[HSE06 + transition-state theory with r2SCAN prefactors] H_i in a-In-Hf-O (In:Hf = 5:1), 155-atom model no. 3 (remark: a learned potential made the glass; the activation energy is too high, to judge by measurements on In-Ga-Zn oxides): log10 of the defect diffusivity in cm²/s, charge +1, 100 °C = -16.9, log10 of the defect diffusivity in cm²/s, charge +1, 200 °C = -13.6, log10 of the defect diffusivity in cm²/s, charge +1, 300 °C = -11.5, log10 of the defect diffusivity in cm²/s, charge +1, 400 °C = -10.0
[HSE06 (relaxed in HSE06) + transition-state theory with r2SCAN prefactors] H_i in low-density a-InGaZnO4 (ρ = 5.53 g/cm³), 168-atom model no. 6 (remark: a learned potential made the glass; the activation energy is too high, to judge by measurements): log10 of the defect diffusivity in cm²/s, charge +1, 100 °C = -19.4, log10 of the defect diffusivity in cm²/s, charge +1, 200 °C = -15.9, log10 of the defect diffusivity in cm²/s, charge +1, 400 °C = -12.0
[HISS + transition-state theory with r2SCAN prefactors] H_i in a-In-Ga-Zn-O (In:Ga:Zn = 4:1:1), 174-atom model no. 3 (remark: a learned potential made the glass; the activation energy is too high, to judge by measurements): log10 of the defect diffusivity in cm²/s, charge +1, 100 °C = -18.8, log10 of the defect diffusivity in cm²/s, charge +1, 200 °C = -15.3, log10 of the defect diffusivity in cm²/s, charge +1, 300 °C = -13.0, log10 of the defect diffusivity in cm²/s, charge +1, 400 °C = -11.4
[DD-PBE0 + transition-state theory with r2SCAN prefactors] oxygen vacancy (V_O) in amorphous indium gallium zinc oxide with In:Ga:Zn = 10:1:1, 177-atom model no. 7 (remark: a learned potential made the glass; not checked against measurements; corrected for the glass's own relaxation): log D (base 10, D in cm²/s) at 200 °C with EF pinned at the CBM and trapping in the 0 charge state = -14.5
[HISS + transition-state theory with r2SCAN prefactors] interstitial H in amorphous In-W-Zn oxide (In:W:Zn = 3:1:2), 155-atom sample no. 4 (remark: a learned potential made the glass; the activation energy is too high, to judge by measurements on In-Ga-Zn oxides): log10 of the defect diffusivity in cm²/s, charge +1, 100 °C = -23.2, log10 of the defect diffusivity in cm²/s, charge +1, 200 °C = -18.7, log10 of the defect diffusivity in cm²/s, charge +1, 300 °C = -15.8, log10 of the defect diffusivity in cm²/s, charge +1, 400 °C = -13.8
[DD-PBE0 + transition-state theory with r2SCAN prefactors] H_i in a-Sn-Zn-O (Sn:Zn = 1:2), 154-atom model no. 3 (remark: a learned potential made the glass; the activation energy is too high, to judge by measurements on In-Ga-Zn oxides): log D (base 10, D in cm²/s) at 100 °C with EF pinned at the CBM and trapping in the -1 charge state = -20.8, log D (base 10, D in cm²/s) at 200 °C with EF pinned at the CBM and trapping in the -1 charge state = -16.6, log D (base 10, D in cm²/s) at 300 °C with EF pinned at the CBM and trapping in the -1 charge state = -13.8, log D (base 10, D in cm²/s) at 400 °C with EF pinned at the CBM and trapping in the -1 charge state = -11.9
[HISS + transition-state theory with r2SCAN prefactors] oxygen vacancy (V_O) in amorphous indium zinc oxide with In:Zn = 1:3, 153-atom model no. 5 (remark: a learned potential made the glass; not checked against measurements): log D (base 10, D in cm²/s) at 100 °C with EF pinned at the CBM and trapping in the 0 charge state = -23.3, log D (base 10, D in cm²/s) at 200 °C with EF pinned at the CBM and trapping in the 0 charge state = -18.4, log D (base 10, D in cm²/s) at 300 °C with EF pinned at the CBM and trapping in the 0 charge state = -15.1, log D (base 10, D in cm²/s) at 400 °C with EF pinned at the CBM and trapping in the 0 charge state = -12.7
[HSE06 (relaxed in HSE06) + transition-state theory with r2SCAN prefactors] interstitial H in amorphous In-Ga-Zn oxide (In:Ga:Zn = 1:4:1), 174-atom sample no. 5 (remark: a learned potential made the glass; the activation energy is too high, to judge by measurements): log D (base 10, D in cm²/s) at 300 °C with EF pinned at the CBM and trapping in the -1 charge state = -13.4
[HSE06 (relaxed in HSE06) + transition-state theory with r2SCAN prefactors] an O vacancy in amorphous In-Ga-Zn oxide (In:Ga:Zn = 2:1:1), 171-atom sample no. 4 (remark: a learned potential made the glass; not checked against measurements; the highest saddle's energy is only estimated; corrected for the glass's own relaxation): log D (base 10, D in cm²/s) at 100 °C with EF pinned at the CBM and trapping in the 0 charge state = -16.7, log D (base 10, D in cm²/s) at 200 °C with EF pinned at the CBM and trapping in the 0 charge state = -13.5, log D (base 10, D in cm²/s) at 300 °C with EF pinned at the CBM and trapping in the 0 charge state = -11.5, log D (base 10, D in cm²/s) at 400 °C with EF pinned at the CBM and trapping in the 0 charge state = -10.1
[HISS + transition-state theory with r2SCAN prefactors] oxygen vacancy (V_O) in amorphous indium gallium zinc oxide with In:Ga:Zn = 5:1:3, 168-atom model no. 2 (remark: a learned potential made the glass; not checked against measurements; corrected for the glass's own relaxation): log10 of the defect diffusivity in cm²/s, charge +2, 100 °C = -24.4, log10 of the defect diffusivity in cm²/s, charge +2, 200 °C = -18.9, log10 of the defect diffusivity in cm²/s, charge +2, 300 °C = -15.4, log10 of the defect diffusivity in cm²/s, charge +2, 400 °C = -12.9
[HISS + transition-state theory with r2SCAN prefactors] oxygen vacancy (V_O) in amorphous indium gallium zinc oxide with In:Ga:Zn = 3:2:1, 174-atom model no. 1 (remark: a learned potential made the glass; not checked against measurements): log10 of the defect diffusivity in cm²/s, charge +2, 100 °C = -22.6, log10 of the defect diffusivity in cm²/s, charge +2, 200 °C = -17.9, log10 of the defect diffusivity in cm²/s, charge +2, 300 °C = -14.9, log10 of the defect diffusivity in cm²/s, charge +2, 400 °C = -12.8
[HISS + transition-state theory with r2SCAN prefactors] H_i in a-Ga-Zn-O (Ga:Zn = 1:1), 162-atom model no. 7 (remark: a learned potential made the glass; the activation energy is too high, to judge by measurements): log10 of the defect diffusivity in cm²/s, charge +1, 100 °C = -18.0, log10 of the defect diffusivity in cm²/s, charge +1, 200 °C = -14.6, log10 of the defect diffusivity in cm²/s, charge +1, 300 °C = -12.4, log10 of the defect diffusivity in cm²/s, charge +1, 400 °C = -10.9
[HISS + transition-state theory with r2SCAN prefactors] an O vacancy in amorphous In-Zn oxide (In:Zn = 1:2), 156-atom sample no. 1 (remark: a learned potential made the glass; not checked against measurements): log10 of the defect diffusivity in cm²/s, charge +2, 200 °C = -15.2, log10 of the defect diffusivity in cm²/s, charge +2, 300 °C = -12.7, log10 of the defect diffusivity in cm²/s, charge +2, 400 °C = -10.9
[HISS + transition-state theory with r2SCAN prefactors] interstitial H in amorphous In2O3 (in cells of 150 atoms), mean over samples (remark: a learned potential made the glass; the activation energy is too high, to judge by measurements on In-Ga-Zn oxides): log10 of the defect diffusivity in cm²/s, charge +1, 100 °C = -19.2, log10 of the defect diffusivity in cm²/s, charge +1, 200 °C = -15.4, log10 of the defect diffusivity in cm²/s, charge +1, 300 °C = -12.9, log10 of the defect diffusivity in cm²/s, charge +1, 400 °C = -11.2
[r2SCAN + transition-state theory] a-Ga2O3 with interstitial H, 180-atom model no. 3 (remark: a learned potential made the glass; the activation energy is too high, to judge by measurements): log D (base 10, D in cm²/s) at 100 °C with EF pinned at the CBM and trapping in the -1 charge state = -14.2, log D (base 10, D in cm²/s) at 200 °C with EF pinned at the CBM and trapping in the -1 charge state = -11.6, log D (base 10, D in cm²/s) at 300 °C with EF pinned at the CBM and trapping in the -1 charge state = -10.0, log D (base 10, D in cm²/s) at 400 °C with EF pinned at the CBM and trapping in the -1 charge state = -8.8
[DD-PBE0 + transition-state theory with r2SCAN prefactors] H_i in a-In-Ga-O (In:Ga = 1:1), 180-atom model no. 8 (remark: a learned potential made the glass; the activation energy is too high, to judge by measurements): log10 of the defect diffusivity in cm²/s, charge +1, 100 °C = -21.3